Simulation summary

β-Si3N4 (P63/m, No. 176), Mg-for-Si substitution neighboring Si on the N site (Mg_Si–Si_N), on N bonded to 3 Si at 1.73 Å on average, magnetization 1 μB per cell at charge 0 and 0 μB per cell at charge -1, not the lowest-energy form at charge -1 by r2SCAN + one-dimensional multiphonon theory with HSE06 coupling (remark: such values missed their lab check badly, and real capture can be far faster) → electron capture cross-section σn at 300 K via direct multiphonon emission, defect charge q = 0 before capture 1.4e-17 cm²